First-principles data

Compound & System & Theory & Remark & Length of the longest Ir-C bond within the adsorbed species [Å] & d_max(C-C) within the adsorbate [Å] \\
\hline
Ir(C2H4)2Cp adsorbed on Ir(111) precovered with 3.7 NH per nm² & 1.61 nm² cell & rev-vdW-DF2 & the layer has a lower arrangement that the search missed; the search may have missed a lower arrangement of the layer & 2.31 & 1.44 \\